Simulation summary

Sc8PdCu2 (No. 12); r2SCAN; number of electrons in occupied 3d states per Sc atom: 1.9; band center ε_3d − EF of occupied Sc states: -1.32 eV; number of electrons in occupied 4d states per Pd atom: 9.2; band center ε_4d − EF of occupied Pd states: -3.87 eV; number of electrons in occupied 3d states per Cu atom: 9.6; band center ε_3d − EF of occupied Cu states: -3.54 eV
Cs2PbHgO4 (No. 5); r2SCAN; number of electrons in occupied 5p states per Cs atom: 5.9; DOS-weighted average of E − E_VBM over occupied Cs 5p states: -6.99 eV; number of electrons in occupied 6s states per Pb atom: 1.0; DOS-weighted average of E − E_VBM over occupied Pb 6s states: -6.38 eV; number of electrons in occupied 6p states per Pb atom: 1.0; DOS-weighted average of E − E_VBM over occupied Pb 6p states: -2.40 eV
GeTaF7 (No. 11); r²SCAN+rVV10; number of electrons in occupied 4s states per Ge atom: 1.8; DOS-weighted average of E − E_VBM over occupied Ge 4s states: -3.10 eV; number of electrons in occupied 4p states per Ge atom: 0.8; DOS-weighted average of E − E_VBM over occupied Ge 4p states: -3.52 eV; number of electrons in occupied 5d states per Ta atom: 2.0; DOS-weighted average of E − E_VBM over occupied Ta 5d states: -4.92 eV
La6AsTe3S2 (C2/m); r²SCAN+rVV10; number of electrons in occupied 5d states per La atom: 2.1; number of electrons in occupied 4f states per La atom: 0.2; band center ε_4f − EF of occupied La states: -2.27 eV; number of electrons in occupied 4s states per As atom: 1.4; band center ε_4s − EF of occupied As states: -10.66 eV; number of electrons in occupied 4p states per As atom: 3.7
HgZn3Te4 (No. 31); r²SCAN+rVV10; number of electrons in occupied 5d states per Hg atom: 10; DOS-weighted average of E − E_VBM over occupied Hg 5d states: -6.95 eV; number of electrons in occupied 3d states per Zn atom: 10; DOS-weighted average of E − E_VBM over occupied Zn 3d states: -7.05 eV; number of electrons in occupied 5s states per Te atom: 1.9; DOS-weighted average of E − E_VBM over occupied Te 5s states: -11.30 eV
C14H26CdN2O12 (No. 2); r²SCAN+rVV10; number of electrons in occupied 2p states per N atom: 3.6; DOS-weighted average of E − E_VBM over occupied N 2p states: -3.82 eV; number of electrons in occupied 1s states per H atom: 0.5; DOS-weighted average of E − E_VBM over occupied H 1s states: -5.92 eV; number of electrons in occupied 4d states per Cd atom: 10; DOS-weighted average of E − E_VBM over occupied Cd 4d states: -5.59 eV
Mg2Sb (No. 139); r2SCAN; number of electrons in occupied 5s states per Sb atom: 1.8; band center ε_5s − EF of occupied Sb states: -9.81 eV; number of electrons in occupied 5p states per Sb atom: 4.8; band center ε_5p − EF of occupied Sb states: -3.09 eV
PbMgNiF6 (P-31c); r²SCAN+U; number of electrons in occupied 2p states per F atom: 5.7; DOS-weighted average of E − E_VBM over occupied F 2p states: -3.14 eV